DFT results

Task: estimate the GGA-PBEsol result for the band of the bend of CH bonded to two C and Ru (mixed with the C-C stretch of CH bonded to two C and Ru; the highest in wavenumber of 5 such; 2 modes per cell) at the reacting site after the step O-H* + RuCp2 → O-Ru(C5H5)* + CpH on α-cristobalite SiO<sub>2</sub>(101) slab bearing 4.9 single silanols (≡Si-OH) per square nanometer of surface (lateral cell size 1.6 nm²) (remark: not checked against measurements; the product may have lower forms; rough, from few k-points).
Answer: in-plane IR intensity per cell (x + y) 2.9 km/mol

Task: estimate the r2SCAN+rVV10 result for the band of the bend of GeH bonded to three Si (2 modes per cell) at the reacting site after the step H* + H* → H2(g) (with one atom from each of two neighbouring top atoms that aren't dimerised (SiH-H and GeH-H); each site atom also has an outer H) on H:Si(001)-2×1 (lateral cell size 2.4 nm²) (remark: not checked against measurements; this method's intensities are noisy on Si and Ge, and weak ones by twofold or more; the product may have lower forms).
Answer: I<sub>IR</sub> per cell (E ⊥ surface) 0.2 km/mol